DFT results

| Compound | System | Functional | Remark | E_vac − E_VBM [eV] |
|---|---|---|---|---|
| thallium(I) oxide | two-dimensional structure | PBE+D3(BJ) | - | 4.74 |
| SnBiSbS4 | two-dimensional structure, two layers, parallel, S over Sb | LDA | doubtful | 5.86 |
| tungsten diselenide | two-dimensional structure, two layers, parallel, Se over Se | r²SCAN+rVV10 | - | 5.29 |
| WSeTe | two-dimensional structure, two layers, parallel, Te over a hollow | r2SCAN | doubtful | 5.48 |
| ScBiSe2Te | two-dimensional structure, two layers, parallel, Te over a deeper Se | r2SCAN | doubtful | 6.53 |
| gallium selenide | two-dimensional structure, two layers, parallel, Se over Se | LDA | - | 5.59 |
| InTe | sheet, two layers, parallel, Te over Te | optB86b-vdW | - | 5.35 |
| ZrSSe | two-dimensional structure | HSE06@PBE | - | 6.26 |